First-principles data

With TPSS, we obtain for ZrHO [F-43m] (remark: doubtful: it includes the strain energy of another functional's geometry) a ΔH_mix relative to ZrH2 (Fm-3m) and ZrO2 (Fm-3m) of 220.0 meV atom⁻¹.